ordered SrZr0.5Ti0.5O3(100) surface (I4/m), film thickness 11.2 Å by PBEsol -> E_surf 1.09 J m⁻²
CaAl2PbSi(11-20) surface (P3m1), film thickness 8.7 Å by PBE+D3(BJ) -> CBM depth below vacuum 3.50 eV
CrFeO3 (R32), Mn substituting for Cr, 1 in 8 by PBEsol -> cell spin magnetic moment 1 μ_B, maximum spin magnetic moment on a single atom 3.361 μ_B
Li2Mo6P3Cl3 (Pm), Cl_Mo[0] (site 2 of 6), 28 atoms per supercell, pure elements as reference by PET-OMat-S+D3(BJ) (machine-learned potential) -> ΔEf 1.21 eV
ordered Sn0.5Ge0.5S0.5Se1.5 (Cm), 2D sheet, 4-layer by HSE06@PBE (remark: doubtful) -> CBM depth below vacuum 5.72 eV
RhIr3O8 (Cmmm) by PBE -> electronic DOS in a window of about ±0.4 eV centered on the Fermi energy 0.477 states/eV per atom
Te-I(0001) surface, film thickness 5.9 Å by HSEsol -> calculated electronic band gap 0.74 eV [experiment: bulk Te (hexagonal, P3121): band gap 0.33 eV]
C11b MoSi2(001) surface, film thickness 3.9 Å by PBE (remark: doubtful: it includes the strain energy of another functional's geometry) -> E_surf 2.30 J m⁻²
ReW3S4Se4 (R3m) by PBE+D3(BJ) (remark: doubtful) -> electronic DOS in a window of about ±0.4 eV centered on the Fermi energy 0.292 states/eV per atom
ordered PdGe0.5Si0.5 (Pmn2_1) by LAK -> electronic DOS in a window of about ±0.4 eV centered on the Fermi energy 0.251 states/eV per atom
ordered Mg0.5Zn0.5Sn2O5 (Amm2), Ga_Sn (site 1 of 2), 1 of 12 replaced by MACE-MPA-0 (machine-learned potential) -> substitution energy 0.19 eV
brookite (TiO2), (010) facet, film thickness 13.8 Å by r2SCAN -> ionisation energy 8.16 eV [experiment: TiO2 (phase not stated): ionisation energy 7.3 eV]